{"formula": "interstitial B near the interface of HfO2/SiO2 on Si(001) (model 2)", "case": "0.0 Å into the amorphous SiO2 from interface 3, the second interface of SiO2 with HfO2, bonded to 2 O at charge +3, bonded to 2 Hf + 1 O at charge -1", "xc": "HSE06 hybrid DFT", "remark": "one site in one model; one charge is only metastable; a lower electronic state wasn't relaxed; includes a wider rearrangement of the stack; the defect moves or rebonds away from this site; a little of the charge lies in the stack's own bands; not converged with the cell's size; has a partly filled orbital; its depth differs with its charge; this method missed its lab check", "(+1/-1) charge transition level above the Si VBM [eV]": 2.47, "trap depth below the Si conduction band, +1/-1 transition [eV]": -1.34, "ε(+1/-1) − E_VBM, a-HfO2 [eV]": 5.22, "EC − Et (+1/-1, a-HfO2) [eV]": 0.34, "ε(+1/-1) − E_VBM, a-SiO2 [eV]": 6.05, "EC − Et (+1/-1, a-SiO2) [eV]": 1.42}
{"formula": "Si vacancy near the SiO2/Si(111) interface", "case": "4.9 Å into Si from interface 1, 4-fold Si-coordinated site", "xc": "HISS", "remark": "one site in one model; a nearby site is lower; a lower state of another sort isn't counted; the same calculation in HSE06 missed its lab check", "(+1/0) charge transition level above the Si VBM [eV]": 0.26, "(0/-1) charge transition level above the Si VBM [eV]": 0.97}
{"formula": "near-interface N vacancy complexed with 2 H atoms at Si3N4/Si(001)", "case": "at a depth of 3.7 Å in amorphous Si3N4 from interface 1", "xc": "HISS", "remark": "one site in one model; a metastable level in HSE06; the defect moves or rebonds away from this site; the same calculation in HSE06 missed its lab check", "(0/-1) charge transition level above the Si VBM [eV]": 0.07}
{"formula": "a regular Si-Si bond with added Cl near the interface of Si4O5N2 on Si(001)", "case": "1.0 Å into the Si from interface 1", "xc": "HSE06 hybrid DFT", "remark": "one site in one model; a metastable level; the defect moves or rebonds away from this site; its rebonding leaves an atom further out short of a bond; this method missed its lab check", "(+1/0) charge transition level above the Si VBM [eV]": 1.00}